Simulation summary

reaction Ru(acac)3* → Ru(CH3C(O)CHC(CH2)O)(acac)2* + H* on Ru(0001) precovered with 5.0 H per nm², 1.59 nm² cell, acac: acetylacetonate by harmonic transition-state theory on RPBE//rev-vdW-DF2 (remark: the search may have missed a lower arrangement of the layer; may be too fast, as any rise to the separated fragments isn't counted; the reactant is unbound in this method, so this means little) → log10 of the forward rate constant in s⁻¹ (200 °C) 10.9, log10 of the forward rate constant in s⁻¹ (300 °C) 11.1, log10 of the forward rate constant in s⁻¹ (400 °C) 11.3